DFT results

r²SCAN with HSE06 band edges gives N on O's site in BaGeTeO6 (P-6c2) (in the growth that favours it most) a formation energy E_f of the defect with charge +1 for a Fermi level at the top of the valence band of 2.90 eV, a formation energy E_f of the defect with charge 0 for a Fermi level at the top of the valence band of 4.21 eV and a formation energy E_f of the defect with charge -1 for a Fermi level at the top of the valence band of 7.12 eV.
r²SCAN+rVV10 with HSE06 band edges predicts that a Ga-on-In antisite (Ga_In) in luzonite-type In0.75Ga0.25As (P-43m) (under the most favorable growth conditions for the defect) has a formation energy E_f of the defect with charge 0 for a Fermi level at the top of the valence band of 0.07 eV.